Q: What does PBE give for cubic LaTiO₃ (space group Pm3̄m, #221)?
A: The DOS near E_F (about ±0.2 eV) is 0.398 states/eV per atom.

Q: What does rVV10 give for VMoCl₆ (space group P3̄1m, #162) (+2% biaxial strain in (101̄0), no Poisson relaxation)?
A: The DOS near E_F (about ±0.2 eV) is 0.581 states/eV per atom, the spin polarisation near the Fermi level is 74.77 %, the largest local magnetic moment (spin contribution) is 1.554 μB, the strain-induced change in total energy is 3.414 meV/atom and the mean in-plane stress σ_∥ (positive = tensile) is 1.024 GPa.

Q: What does LDA give for Ir (space group Fd3̄m, #227)?
A: The DOS near E_F (about ±0.2 eV) is 1.671 states/eV per atom.

Task: estimate the PBEsol result for TaNb3C4 (space group C2/m).
Answer: DOS near E_F (about ±0.2 eV) 0.354 states/eV per atom

Task: estimate the LDA result for cubic NiO (+1.5% biaxial strain parallel to (001)) (remark: not the ground state).
Answer: DOS near E_F (about ±0.2 eV) 0.971 states/eV per atom, mean Fermi speed 4.054 10⁵ m/s, largest local magnetic moment (spin contribution) 0.001 μB and spin polarisation near the Fermi level -12.40 %
Measurements on unstrained NiO (rock salt, Fm-3m) find an ordered moment of 2 μB (for Ni).

Task: estimate the LDA result for Pb₃Ge (space group C2/m, #12).
Answer: DOS near E_F (about ±0.2 eV) 0.517 states/eV per atom

Q: What does r2SCAN give for Ir₅Ge₂Si₃ (space group P4/mmm, #123) (fixed Co₅Ge₂Si₃ cell)?
A: The DOS near E_F (about ±0.2 eV) is 0.671 states/eV per atom.

Q: What does WC give for SrMg (space group Pm3̄m, #221) (pressure: 4 GPa)?
A: The DOS near E_F (about ±0.2 eV) is 0.774 states/eV per atom and the mean Fermi speed is 4.765 10⁵ m/s.

Task: estimate the LDA result for tetrataenite (NiFe).
Answer: DOS near E_F (about ±0.2 eV) 0.744 states/eV per atom, mean Fermi speed 3.938 10⁵ m/s, spin polarisation near the Fermi level -5.53 % and largest local magnetic moment (spin contribution) 2.300 μB
Experimentally, Fe0.5Ni0.5 (alloy, Fm-3m) has an ordered moment of 2.6 μB (for Fe, neutron diffraction and magnetometry).

Task: estimate the SCAN result for Hf2TiVN4 (space group Cmmm) (+2% biaxial strain in the (001) plane, other dimensions held) (remark: doubtful).
Answer: DOS near E_F (about ±0.2 eV) 0.280 states/eV per atom, spin polarisation near the Fermi level -53.12 %, largest local magnetic moment (spin contribution) 2.158 μB, strain-induced change in total energy 17.04 meV/atom and mean in-plane stress σ_∥ (positive = tensile) 12.47 GPa

Q: What does PBE give for Sb2Ga3P5 (space group I-4m2)?
A: The DOS near E_F (about ±0.2 eV) is 0.170 states/eV per atom.

Task: estimate the PW91 result for MoN (space group P6₃mc, #186) (at 10 GPa, starting from the wurtzite structure).
Answer: DOS near E_F (about ±0.2 eV) 0.637 states/eV per atom

Task: estimate the rSCAN result for CrN (space group P6₃/mmc, #194) (fixed WN cell).
Answer: DOS near E_F (about ±0.2 eV) 0.271 states/eV per atom, mean Fermi speed 1.913 10⁵ m/s, spin polarisation near the Fermi level 72.50 % and largest local magnetic moment (spin contribution) 3.086 μB
Measurements on unstrained CrN (phase not stated) find an ordered moment of 2.36 μB (for Cr, 4.2 K, low-temperature distorted phase, neutron diffraction).

Q: What does PBEsol give for NaCl-type InAs?
A: The DOS near E_F (about ±0.2 eV) is 0.564 states/eV per atom and the mean Fermi speed is 8.608 10⁵ m/s.

Task: estimate the r2SCAN+rVV10 result for Re₂AgGa (space group P4/mmm, #123).
Answer: DOS near E_F (about ±0.2 eV) 0.847 states/eV per atom and mean Fermi speed 4.560 10⁵ m/s

Task: estimate the PBEsol result for Re₃Co₃Pt₂ (space group P6̄m2, #187).
Answer: DOS near E_F (about ±0.2 eV) 0.971 states/eV per atom, spin polarisation near the Fermi level -22.79 % and largest local magnetic moment (spin contribution) 0.845 μB

Q: What does PBEsol give for RbSr₃AsSe₂ (space group P4/mmm, #123) (-1% biaxial strain parallel to (001))?
A: The DOS near E_F (about ±0.2 eV) is 0.243 states/eV per atom, the strain-induced change in total energy is 2.161 meV/atom and the mean in-plane stress σ_∥ (positive = tensile) is -0.796 GPa.

Task: estimate the PBEsol result for rutile WO2 (space group P42/mnm) (+2.4% biaxial strain in the (001) plane, other dimensions held) (remark: doubtful).
Answer: DOS near E_F (about ±0.2 eV) 0.248 states/eV per atom

Q: What does PBE give for B1 ScSe?
A: The DOS near E_F (about ±0.2 eV) is 0.641 states/eV per atom and the mean Fermi speed is 6.266 10⁵ m/s.

Task: estimate the PBE result for HfZr (space group P-6m2).
Answer: DOS near E_F (about ±0.2 eV) 0.909 states/eV per atom, arithmetic mean of the Voigt and Reuss shear moduli 45.99 GPa, Young's modulus (Voigt–Reuss–Hill average) 119.8 GPa, E − E(CuPt-type) -60.43 meV/atom, Poisson's ratio (Hill) 0.302 and polycrystalline longitudinal sound velocity 4.082 km s⁻¹

Q: What does PBEsol give for La₂CoAlO₆ (space group P4/mmm, #123)?
A: The DOS near E_F (about ±0.2 eV) is 0.366 states/eV per atom and the spin polarisation near the Fermi level is -73.06 %.

Q: What does PBEsol give for LaRuSi (space group P4/nmm) (-4.5% biaxial strain in the (001) plane, other dimensions held)?
A: The DOS near E_F (about ±0.2 eV) is 0.836 states/eV per atom, the strain-induced change in total energy is 73.22 meV/atom and the mean in-plane stress σ_∥ (positive = tensile) is -12.46 GPa.

Task: estimate the PBE result for ZrTi₃Si₄ (space group Pm, #6) (+0.5% biaxial strain parallel to (001)).
Answer: DOS near E_F (about ±0.2 eV) 0.315 states/eV per atom

Q: What does r2SCAN give for YFe₃GaBi (space group P6̄m2, #187) (remark: not the ground state)?
A: The DOS near E_F (about ±0.2 eV) is 0.455 states/eV per atom, the spin polarisation near the Fermi level is 10.76 % and the largest local magnetic moment (spin contribution) is 2.623 μB.

Task: estimate the PBE result for MAX-phase Ti₂AlN (-0.5% biaxial strain parallel to (101̄0)).
Answer: DOS near E_F (about ±0.2 eV) 0.463 states/eV per atom

Task: estimate the WC result for rutile VO₂ (space group P4₂/mnm, #136).
Answer: DOS near E_F (about ±0.2 eV) 0.513 states/eV per atom, spin polarisation near the Fermi level 92.57 % and largest local magnetic moment (spin contribution) 0.824 μB

Q: What does vdW-DF-cx give for Ta2VMn (space group P2/m) (-1% biaxial strain in the (001) plane)?
A: The DOS near E_F (about ±0.2 eV) is 0.950 states/eV per atom, the mean Fermi speed is 3.837 10⁵ m/s, the strain-induced change in total energy is 2.882 meV/atom and the mean in-plane stress σ_∥ (positive = tensile) is -2.887 GPa.

Q: What does PBEsol give for body-centered cubic V?
A: The DOS near E_F (about ±0.2 eV) is 1.714 states/eV per atom, the mean Fermi speed is 4.092 10⁵ m/s and the melting temperature T_m is 2182 K.
Measurements on it find a melting point of 1900 °C (high purity).

Q: What does PBE give for YNiO₃ (space group R3̄c, #167) (fixed LaNiO₃ cell)?
A: The DOS near E_F (about ±0.2 eV) is 0.294 states/eV per atom, the spin polarisation near the Fermi level is -17.50 % and the largest local magnetic moment (spin contribution) is 0.623 μB.
In the lab, unstrained YNiO3 (monoclinic perovskite, P21/c) shows an ordered moment of 0.7 μB (for Ni, Ni4+ site of charge-disproportionated structure).

Task: estimate the PBEsol result for HfV4C2N3 (space group R3m) (at 8 GPa).
Answer: DOS near E_F (about ±0.2 eV) 0.590 states/eV per atom

Q: What does PBEsol give for LaPt3B (space group P6/mmm) (+1.6% biaxial strain in the (0001) plane, other dimensions held)?
A: The DOS near E_F (about ±0.2 eV) is 0.510 states/eV per atom, the strain-induced change in total energy is 11.16 meV/atom and the mean in-plane stress σ_∥ (positive = tensile) is 6.596 GPa.

Task: estimate the LDA result for C15 ZrIr₂.
Answer: DOS near E_F (about ±0.2 eV) 0.966 states/eV per atom